{"compound": "HfZrN2", "space_group": "No. 123", "system": "(1 1 0)-oriented surface, t_film = 6.8 Å", "method": "DFT (PBEsol)", "surface energy [J m⁻²]": 1.6}
{"compound": "SiCO4", "space_group": "No. 9", "method": "DFT (PBE)", "minimum interatomic distance [Å]": 1.377}
{"compound": "TiSSe", "space_group": "No. 156", "system": "freestanding sheet, 5-layer-thick film", "method": "PBE+D3(BJ)", "cleaving energy [J m⁻²]": 0.6}
{"compound": "TlGaSe2", "space_group": "I4/mcm", "system": "(100) surface, 7.8 Å film", "method": "r2SCAN meta-GGA", "E_vac − E_VBM [eV]": 5.9}
{"compound": "WSiC2", "space_group": "No. 160", "method": "PET-OMat-S (machine-learned potential)", "G_H [GPa]": 79.55, "aggregate Young's modulus Y (VRH) [GPa]": 212.6, "stiffness matrix element C11 [GPa]": 336.9, "stiffness matrix element C12 [GPa]": 166.6, "stiffness matrix element C13 [GPa]": 121.1, "stiffness matrix element C33 [GPa]": 460.7}
{"compound": "AlGaN2", "space_group": "No. 31", "method": "DFT (PBE)", "lattice parameter a [Å]": 3.171, "unit-cell edge length b [Å]": 5.495, "lattice constant c [Å]": 5.135, "D_calc [g/cm³]": 4.628, "mean NN distance [Å]": 1.915, "minimum interatomic distance [Å]": 1.896}
{"compound": "trigonal Te", "system": "(0001)-oriented surface, t_film = 6.0 Å", "method": "BLYP", "calculated bandgap energy [eV]": 0.5, "experiment": "bulk Te (P3121): band gap = 0.33 eV (0 K, direct)"}
{"compound": "GaAlInAs3", "space_group": "No. 20", "system": "(1 1 0)-oriented surface, t_film = 5.5 Å", "method": "DFT (PBEsol)", "conduction band minimum below the vacuum level [eV]": 4.2}